DFT results

HfSiO4 (I41/amd) by r2SCAN → minimum coincidence cell area A_min on Si(111) (misfit ≤ 2%) 64 Å², in-plane strain for the best simple epitaxial match to the silicon (111) substrate 17.0 %
chalcopyrite BeSiAs2 (I-42d, tetragonal) by r2SCAN → minimum coincidence cell area A_min on Si(111) (misfit ≤ 2%) 205 Å², in-plane strain for the best simple epitaxial match to the silicon (111) substrate 2.1 %